Simulation summary

- amorphous InGaZnO4 (cooled at 270 K/ps), O atom (bonded to 1 In and 2 Ga; 2.73 Å from the defect) at an O vacancy holding one H (charge +1; as H on metal; the missing O was bonded to 1 In, 1 Ga and 1 Zn; nearest metals Ga at 1.8 Å, Zn at 1.9 Å, In at 2.2 Å, Zn at 3.2 Å and Ga at 3.2 Å): r²SCAN (remark: not checked against measurements; a learned potential made the glass; without the cell's charged background, about 0.2 eV higher per unit of positive charge; with the core hole its sign may differ) initial-state O 1s core-level shift (CLS) from the mean O binding energy in the defect-free film 0.09 eV, ΔE$_{B}$(O 1s, initial state) with respect to the same site in the defect-free cell 0.13 eV